First-principles data

La2ZnO4 [Pnma, #62]
functional: r2SCAN meta-GGA
static relative permittivity: 14.7